Formula & Symmetry & Theory & Result \\
\hline
BiCuOTe & P4/nmm & DFT (r2SCAN) & nearest-neighbour Bi–O distance 2.35 Å; nearest-neighbour Cu–Te distance 2.65 Å \\
Ni2IrCu & Pmm2 & DFT (r2SCAN) & nearest-neighbour Ni–Cu distance 2.51 Å; nearest-neighbour Ni–Ir distance 2.54 Å \\
ZrZn2Al5 & I4/mmm & DFT (r2SCAN) & nearest-neighbour Zn–Al distance 2.75 Å; nearest-neighbour Zr–Al distance 2.79 Å \\
CaTeO4 & P2/c & DFT (r2SCAN) & nearest-neighbour Te–O distance 1.84 Å; nearest-neighbour Ca–O distance 2.28 Å \\
CaPtAg & Cmcm & DFT (r2SCAN) & nearest-neighbour Pt–Ag distance 2.79 Å; nearest-neighbour Ca–Pt distance 2.93 Å \\
Ca2CoZrO6 & P21/c & r2SCAN+U & nearest-neighbour Co–O distance 1.88 Å; nearest-neighbour Zr–O distance 2.07 Å; nearest-neighbour Ca–O distance 2.35 Å \\
NaCuI2Br6 & P-1 & r2SCAN+rVV10 & nearest-neighbour Cu–Br distance 2.32 Å; nearest-neighbour I–Br distance 2.64 Å; nearest-neighbour Na–Br distance 2.88 Å \\
Cu5S2Cl2 & C2/m & DFT (r2SCAN) & nearest-neighbour Cu–S distance 2.21 Å; nearest-neighbour Cu–Cl distance 2.31 Å \\